Computed values

## LaIr2Sn2 in I4/mmm, on the lattice of LaIr2Ga2
r2SCAN meta-GGA results
elastic constant C33: 393.9 GPa
elastic constant C44: 76.32 GPa
Poisson's ratio (Hill average): 0.379
longitudinal speed of sound in a polycrystal: 5.040 km/s
transverse speed of sound in a polycrystal: 2.227 km/s
elastic Debye temperature: 281.3 K

## Sr2Ti2O5 in P4/mmm
r2SCAN meta-GGA results
elastic constant C33: 171.9 GPa
elastic constant C44: 73.07 GPa
Poisson's ratio (Hill average): 0.254
longitudinal speed of sound in a polycrystal: 7.190 km/s
transverse speed of sound in a polycrystal: 4.130 km/s
elastic Debye temperature: 580.5 K

## YInOS2 in P4/nmm
DFT (PBEsol) results
elastic constant C33: 138.7 GPa
elastic constant C44: 25.70 GPa
Poisson's ratio (Hill average): 0.299
longitudinal speed of sound in a polycrystal: 5.208 km/s
transverse speed of sound in a polycrystal: 2.786 km/s
elastic Debye temperature: 348.4 K

## YNi2TaO6 in R3
r2SCAN meta-GGA results
elastic constant C33: 227.5 GPa
elastic constant C44: 77.78 GPa
largest spin moment on one atom: 1.624 μB
Poisson's ratio (Hill average): 0.319
longitudinal speed of sound in a polycrystal: 6.082 km/s
transverse speed of sound in a polycrystal: 3.136 km/s

## CsCdCl2Br in P4/mmm
r2SCAN meta-GGA results
elastic constant C33: 59.76 GPa
elastic constant C44: 12.67 GPa
Poisson's ratio (Hill average): 0.293
longitudinal speed of sound in a polycrystal: 3.595 km/s
transverse speed of sound in a polycrystal: 1.943 km/s
elastic Debye temperature: 206.1 K

## V5MoRu4 in P4/mmm
r2SCAN meta-GGA results
elastic constant C33: 411.2 GPa
elastic constant C44: 103.2 GPa
Poisson's ratio (Hill average): 0.325
longitudinal speed of sound in a polycrystal: 6.589 km/s
transverse speed of sound in a polycrystal: 3.354 km/s
elastic Debye temperature: 469.8 K

## CoNiPt2 in P-6m2
DFT (PBEsol) results
elastic constant C33: 398.6 GPa
elastic constant C44: 72.52 GPa
largest spin moment on one atom: 1.950 μB
Poisson's ratio (Hill average): 0.334
longitudinal speed of sound in a polycrystal: 4.848 km/s
transverse speed of sound in a polycrystal: 2.420 km/s

## Mo4AgGeC2 in P-6m2
HSE06 hybrid DFT results
elastic constant C33: 297.7 GPa
elastic constant C44: 73.52 GPa
Poisson's ratio (Hill average): 0.317
longitudinal speed of sound in a polycrystal: 5.971 km/s
transverse speed of sound in a polycrystal: 3.092 km/s
elastic Debye temperature: 432.9 K

## NbMnIn in P6_3/mmc
DFT-LDA results
elastic constant C33: 305.9 GPa
elastic constant C44: 47.79 GPa
largest spin moment on one atom: 2.493 μB
magnetocrystalline anisotropy (positive for an easy axis): -0.072 meV/atom
magnetocrystalline anisotropy per volume (positive for an easy axis): -0.726 MJ/m³
orbital moment of the most magnetic element: 0.044 μB

## Cs3Cl2Br in P-6m2
DFT-LDA results
elastic constant C33: 35.83 GPa
elastic constant C44: 12.10 GPa
Poisson's ratio (Hill average): 0.332
longitudinal speed of sound in a polycrystal: 2.707 km/s
transverse speed of sound in a polycrystal: 1.358 km/s
elastic Debye temperature: 132.6 K

## Al13C2 in R-3m
HSE06 hybrid DFT results
elastic constant C33: 136.0 GPa
elastic constant C44: 24.19 GPa
Poisson's ratio (Hill average): 0.350
longitudinal speed of sound in a polycrystal: 7.186 km/s
transverse speed of sound in a polycrystal: 3.453 km/s
elastic Debye temperature: 421.4 K

## W2RuNi2Si4 in P3m1
DFT (PBEsol) results
elastic constant C33: 294.1 GPa
elastic constant C44: 74.43 GPa
Poisson's ratio (Hill average): 0.340
longitudinal speed of sound in a polycrystal: 5.740 km/s
transverse speed of sound in a polycrystal: 2.828 km/s
elastic Debye temperature: 387.0 K

## SrPd2ZnAl in I-4m2
DFT (PBEsol) results
elastic constant C33: 114.6 GPa
elastic constant C44: 30.31 GPa
Poisson's ratio (Hill average): 0.375
longitudinal speed of sound in a polycrystal: 4.069 km/s
transverse speed of sound in a polycrystal: 1.822 km/s
elastic Debye temperature: 227.3 K

## ordered In0.5Ga0.5Bi in P-4m2
r2SCAN meta-GGA results
elastic constant C33: 57.13 GPa
elastic constant C44: 24.31 GPa
Poisson's ratio (Hill average): 0.293
longitudinal speed of sound in a polycrystal: 3.009 km/s
transverse speed of sound in a polycrystal: 1.629 km/s
elastic Debye temperature: 165.1 K

## LaLuBi2 in P4/mmm
DFT (PBEsol) results
elastic constant C33: 141.4 GPa
elastic constant C44: 18.14 GPa
Poisson's ratio (Hill average): 0.267
longitudinal speed of sound in a polycrystal: 3.208 km/s
transverse speed of sound in a polycrystal: 1.810 km/s
elastic Debye temperature: 188.3 K

## InGaAl5P7 in R3m
DFT (PBEsol) results
elastic constant C33: 161.4 GPa
elastic constant C44: 38.45 GPa
Poisson's ratio (Hill average): 0.275
Vickers hardness (empirical estimate): 6.638 GPa
longitudinal speed of sound in a polycrystal: 6.854 km/s
transverse speed of sound in a polycrystal: 3.816 km/s